First-principles data

Rb₃AuO (rubidium auride oxide) [P6₃/mmc] | r2SCAN+rVV10 | EFG Vzz (Au): -2.08 ×10²¹ V/m² | (Vxx − Vyy)/Vzz at the Au site: 0.00
CrAuSrTe₃ [P2₁/m] | r2SCAN+rVV10 | EFG Vzz (Au): 6.73 ×10²¹ V/m² | (Vxx − Vyy)/Vzz at the Au site: 0.61 | absolute value of eQV_zz/h at the gold nucleus: 89.0 MHz | frequency of the uppermost Au NQR line: 47.2 MHz